1. orthorhombic W4Ru3Ir in Fmm2, No. 42: r2SCAN unit-cell parameter a 5.606 Å, unit cell dimension b 8.881 Å, c 9.533 Å, calculated density 17.22 g/cm³, mean nearest-neighbour (NN) spacing 2.699 Å